Computed values

At the B3LYP-D4/C-PCM level, the second intermediate in the aqueous cleavage of the Si-O bond of Si(OH)3-OH by acetic acid (3 further explicit waters, etchant at 1 mol/L, associative path; at this point: adduct) shows a silicon–oxygen separation along the bond to the leaving group of 1.844 Å.

According to HSE06 on r²SCAN+rVV10 geometries, 4H-structured SmScO<sub>3</sub> (fully relaxed) (remark: not checked against measurements; the 4H hexagonal cell's phonons weren't tested) has an energy difference ΔE relative to the perovskite structure of 519.3 meV per formula unit.

According to PBE0-D3(BJ)//ωB97X-D3(BJ), the gas-phase dissociative electron attachment e⁻ + RhMe(CO)4 → Rh(CO)4 + CH3⁻ (remark: not checked against measurements) has a thermodynamic threshold energy at 0 K of 1.98 eV.

At the B2GP-PLYP-D3(BJ)//ωB97X-D3(BJ) level, the gas-phase ion-pair formation e⁻ + WF6(NHMe2) → WF6⁻ + HNMe2⁺ + e⁻ (remark: not checked against measurements) shows a thermodynamic threshold energy at 0 K of 5.84 eV.

According to CCSD(T)//ωB97X-D3(BJ), the gas-phase dissociative electron attachment e⁻ + C3H6 → allyl + H⁻ (parent molecule: propene, allyl: allyl radical) (remark: not checked against measurements) has a thermodynamic threshold energy at 0 K of 3.00 eV.

According to ωB97M-V//ωB97X-D3(BJ), the gas-phase dissociation InMe(OH)⁻ → In(OH)⁻ + CH3 (remark: not checked against measurements) has a 0 K dissociation energy of 2.27 eV.

According to r²SCAN + Landauer transport, the Σ43 (335)[1-10] symmetric tilt grain boundary in rock-salt ZrN (remark: this method missed its lab check on pure metals' clean boundaries) has an ASR (area-specific resistance) of 1.38 fΩ m², an average probability of electron reflection of 61.3 % and an area-normalised Landauer conductance, G/A of 0.4447 ×10¹⁵ S/m².

According to CCSD(T)//ωB97X-D3(BJ), the gas-phase protolysis MoOCl4 + HCOOH → MoO(HCOO)Cl3 + HCl (remark: the same calculation in ωB97M-V missed its lab check on transition metals' reaction enthalpies) has a ΔH of reaction at 298 K of -5.1 kJ mol⁻¹.

According to r²SCAN, a Zn atom (neighbours O at 1.92, 1.98 and 2.06 Å; H at 1.74 Å; nearest metal Zn at 2.74 Å; 1.74 Å from the defect) at interstitial H (charge -1; as H on metal; nearest metals Zn at 1.7 Å, In at 2.3 Å, In at 2.4 Å, In at 2.5 Å and In at 3.0 Å) in amorphous multicomponent oxide with In, Ga and Zn cations in a mole ratio of 4:1:1 (remark: not checked against measurements; a learned potential made the glass; usually not the lowest form at this charge; includes a lasting rearrangement of the glass; without the cell's charged background, about 0.2 eV higher per unit of positive charge; with the core hole its sign may differ) has an initial-state Zn 1s core-level shift (CLS) from the mean Zn binding energy in the defect-free film of 0.46 eV and an initial-state contribution to the Zn 1s binding energy shift, referenced to the same atom with no defect present of 0.57 eV.

According to r²SCAN molecular dynamics, the Ge primary knock-on atom (PKA) in Ge (Fd-3m) (T = 0 K, 144 atoms, CN = 4 (Ge), initial velocity along [-1 -0.32 -0.49], 54° off the PKA→bonded neighbor vector, impact parameter b = 0.6 Å to Ge 4.7 Å ahead) has a maximum displacement of the primary knock-on atom after a recoil of 6.91 eV of 2.29 Å, a maximum displacement of the primary knock-on atom after a recoil of 8.29 eV of 2.67 Å, a maximum displacement of the primary knock-on atom after a recoil of 9.95 eV of 3.09 Å, a maximum displacement of the primary knock-on atom after a recoil of 11.9 eV of 3.50 Å, a maximum displacement of the primary knock-on atom after a recoil of 13.1 eV of 3.81 Å and a maximum displacement of the primary knock-on atom after a recoil of 14.3 eV of 5.19 Å.

According to RPBE//rev-vdW-DF2, the surface reaction cyclo[C(CH(CH<sub>3</sub>)<sub>2</sub>)CHCHC(CH<sub>2</sub>)CHCH](a) → cyclo[C(C(CH<sub>3</sub>)<sub>2</sub>)CHCHC(CH<sub>2</sub>)CHCH](a) + H(a) on the Ru(0001) facet (remark: not checked against measurements) has a reaction energy for separately adsorbed reactants and products of 0.18 eV.

At the rev-vdW-DF2 level, *CH<sub>2</sub>CO → *CH<sub>2</sub>C + *O over Mo(321) (remark: this method missed its lab check) shows a barrier height from the adsorbed reactant to the transition state of 0.34 eV and an apparent activation barrier, referenced to the gas-phase reactant of -2.66 eV.

According to ωB97M-V//ωB97X-D3(BJ), the gas-phase reaction C6H5NH2 + Si(OH)(OSiH3)3 → H2O + Si(OSiH3)3(NHC6H5) (second reactant: a molecular model of a lone silanol; surface modeled: silica) (remark: not checked against measurements) has a ΔH of reaction at 298 K of 34.1 kJ mol⁻¹, a ΔG<sub>rxn</sub> (100 °C, 1 bar) of 52.4 kJ mol⁻¹, a ΔG<sub>rxn</sub> (200 °C, 1 bar) of 57.6 kJ mol⁻¹, a ΔG<sub>rxn</sub> (300 °C, 1 bar) of 62.9 kJ mol⁻¹ and a ΔG<sub>rxn</sub> (400 °C, 1 bar) of 68.3 kJ mol⁻¹.

According to LAK, MnP-type IrSi (r2SCAN-relaxed structure, b < a < c) (remark: the lattice has imaginary phonons at 295 K in one or more functionals) has a G/A (ballistic) across (001) of 0.308 ×10¹⁵ S/m², a G/A (ballistic) across (100) of 0.182 ×10¹⁵ S/m², a G/A (ballistic) across (010) of 0.685 ×10¹⁵ S/m², a G/A (ballistic) across (110) of 0.597 ×10¹⁵ S/m², a G/A (ballistic) across (101) of 0.235 ×10¹⁵ S/m² and a G/A (ballistic) across (011) of 0.634 ×10¹⁵ S/m².

At the r²SCAN+rVV10 level, the band of the Si-O stretch of OH bonded to Si (mixed with the motion of the slab's own bonds; the 3rd highest in wavenumber of 3 such; one mode per cell) at the reacting site after the step O-H* + Si(nPr)(OMe)3 → O-Si(nPr)(OMe)2* + MeOH on (101) surface of α-cristobalite SiO<sub>2</sub> with 4.9 Q³ silanols/nm² (1.6 nm² per periodic cell) (remark: not checked against measurements; the product may have lower forms) shows an infrared intensity I<sub>⊥</sub> (per cell, field perpendicular to the surface plane) of 29 km/mol.

At the PBEsol level, F<sub>i</sub> in zinc-blende BN (q = +1) (remark: from a small supercell, whose images affect the defect strongly) shows a F–B distance (2nd to 3rd nearest B atoms) of 2.02 Å and a F–B stretching force constant for the 2nd to 3rd nearest B atoms of 7.8 eV/Å².

At the r²SCAN-D4//ωB97X-D3(BJ) level, C<sub>2</sub>F<sub>4</sub>(g) + e⁻ → CF<sub>2</sub>⁻(g) + CF<sub>2</sub>(g) (parent molecule: tetrafluoroethylene) (remark: not checked against measurements) shows a thermodynamic threshold energy at 0 K of 2.76 eV.

At the ωB97M-V//ωB97X-D3(BJ) level, gaseous ZnCl(dmp) (name: chloro(3-dimethylaminopropyl)zinc) (remark: not checked against measurements; the ion is at best metastable; a dipole-bound anion wouldn't show in this basis) shows an EA_adiab of -0.24 eV.

At the r²SCAN level, an O atom (bonded to 1 Ga and 2 Zn; 2.68 Å from the defect) at an O vacancy holding one H (charge -1; as H on metal; the missing O was bonded to 2 Ga and 1 Zn; nearest metals Ga at 1.2 Å, Ga at 1.8 Å, Zn at 2.5 Å, Ga at 3.3 Å and Ga at 3.3 Å) in a-GaZnO (Ga:Zn = 5:1) (remark: not checked against measurements; a learned potential made the glass; metals trap two of the electrons, and in HSE06 such forms are almost never as stable as charge +1; without the cell's charged background, about 0.2 eV higher per unit of positive charge; with the core hole its sign may differ) shows an initial-state O 1s core-level shift (CLS) from the mean O binding energy in the defect-free film of -0.59 eV and an initial-state contribution to the O 1s binding energy shift, referenced to the same atom with no defect present of -0.08 eV.

According to ωB97M-V//ωB97X-D3(BJ), the gas-phase dissociation YCl2Br⁻ → YCl2⁻ + Br (remark: not checked against measurements) has a 0 K dissociation energy of 4.53 eV.

At the HSE06 ΔSCF on r²SCAN+rVV10 geometries level, an F atom (bonded to C; one of 2 alike) of intact adsorbed CF2 on pristine p(2×2)-reconstructed Si(100) with buckled dimers (surface concentration Γ = 0.85 nm⁻²) (remark: not checked against measurements) shows a F 1s core-level shift with respect to C-bound F in gaseous CF<sub>2</sub> of -4.39 eV.

According to LAK + Landauer transport, the Σ73 (981)[-111] symmetric tilt grain boundary in bcc W (remark: the same calculation in r2SCAN missed its lab check) has an ASR (area-specific resistance) of 1.04 fΩ m², an average probability of electron reflection of 42.3 % and an area-normalised Landauer conductance, G/A of 0.4058 ×10¹⁵ S/m².

At the detailed balance with unit sticking on optB88-vdW//rev-vdW-DF2 level, SiH<sub>2</sub>F<sub>2</sub>* on Si-terminated NiSi<sub>2</sub>(111) (remark: the same calculation in rev-vdW-DF2 missed its lab check on binding energies) shows a log₁₀ of the desorption rate coefficient in s⁻¹ at 200 °C of 12.6, a log₁₀ of the desorption rate coefficient in s⁻¹ at 300 °C of 12.9 and a log₁₀ of the desorption rate coefficient in s⁻¹ at 400 °C of 13.1.

At the r²SCAN ΔSCF on r²SCAN+rVV10 geometries level, an Al atom (bonded to 3 C, and to 2 Ru and Al of the surface) of intact adsorbed AlMe3 on clean RuAl(110) surface (surface concentration Γ = 1.00 nm⁻²) (remark: its lab check passed, but had no case like this; its calibration, in a metal, may not carry over) shows an Al 2p3/2 core-level binding energy relative to E<sub>F</sub> (calibrated against one experimental peak) of 72.75 eV.